Simulation summary

When InTaP2O12S [Cc] is calculated with r2SCAN shifted to the HSE06 gap, the photon energy at which the direct absorption coefficient reaches 1 μm⁻¹ is 5.16 eV, the calculated absorption onset relative to the band gap is 0.08 eV, the photon energy at which the direct absorption coefficient reaches 10 μm⁻¹ is 5.55 eV, the absorption coefficient at 589 nm from direct transitions is 0.00 per μm and the ideal solar conversion efficiency of a 0.5 micron thick PV cell without phonon-assisted absorption is 0.0 %.
We ran r2SCAN+rVV10 on PaHBr2 [P6_3/mmc] and found that its reflectance at 450 nm is 12 %, its reflectance at 550 nm is 8 %, its reflectance at 633 nm is 8 % and its reflectance at 650 nm is 9 %.